DFT results

We ran M06-HF on MgTl2CdF6 in P4/mmm (at 6 GPa) and found that its theoretical electronic band gap is 11.22 eV. When Co2Ge3Nb3W in Amm2, orthorhombic is calculated with DFT (PBEsol), the atomic volume is 14.5 Å^3/atom. When In6LuY in P4/mmm, tetragonal is calculated with DFT (r2SCAN), the E_f is -0.48 eV per atom. We ran rVV10 on C4H3BrN2 in P21/c, monoclinic (at a pressure of 2 GPa) (remark: without LO-TO splitting) and found that its maximum zone-center phonon frequency (no LO-TO splitting) is 3106 cm-1.